Simulation summary

| formula | space group | theory | result |
|---|---|---|---|
| BaMnWO6 | P312 | r2SCAN | V/N 14.4 A^3/atom |
| Sn3CuO4 | Amm2 | rVV10 | B_0 35 GPa |